Simulation summary

| Formula | System | Theory | Remark | Smallest bond length d(Ru–Ru) [Å] | Longest Ru–Ru bond [Å] | d(Ru–Ge_ads) [Å] |
|---|---|---|---|---|---|---|
| (2×2)-O/Ru(0001) (0.25 ML, hcp hollow) | surface Ru atom (bonded to 9 Ru, and to Ge of the adsorbate; 1.2 Å below the adsorbate-free surface's top heavy atom) beside reacted GeCl4 (split into Cl2Ge (on O and Ru) and 2 × Cl (on Ru)), coverage 0.99 per nm² | r²SCAN+rVV10 | other products may be lower | 2.54 | 2.81 | 2.39 |